Simulation summary

Task: estimate the r²SCAN result for Pd2AuSn4 (space group C2/m).
Answer: size of the Au NMR quadrupolar coupling C_Q 150 MHz and highest Au NQR frequency 82.7 MHz

Task: estimate the r²SCAN result for Fe8Ir (space group I4/mmm).
Answer: electric field gradient V_zz at Ir 3.20 ×10²¹ V/m², EFG asymmetry (Ir) 0.00, size of the Ir NMR quadrupolar coupling C_Q 63.2 MHz and highest Ir NQR frequency 31.6 MHz